SiO₂ (amorphous, 4.1 surface OH per nm²), Si atom (in C2H7NSi; bonded to H and N, and to 2 O of the surface) of the adsorbed product of the step O-H* + O-SiH(NMe2)2* → (O)2SiH(NMe2)* + HNMe2 (earlier: SiH(NMe2)3 binds at O-H and loses NMe2 as HNMe2), at a coverage of 0.69/nm² by r²SCAN ΔSCF on r²SCAN+rVV10 geometries (remark: not checked against measurements; one small patch, and a learned potential made the glass; the surface is metastable, as it has a lower form; the product may have lower forms) → core-level Si 2p3/2 binding-energy shift (relative to Si bonded to H and 3 N in gaseous SiH(NMe2)3) 1.63 eV, initial-state part of the Si 2p3/2 shift (relative to Si bonded to H and 3 N in gaseous SiH(NMe2)3) 1.98 eV, final-state (screening) part of the Si 2p3/2 shift (relative to Si bonded to H and 3 N in gaseous SiH(NMe2)3) -0.35 eV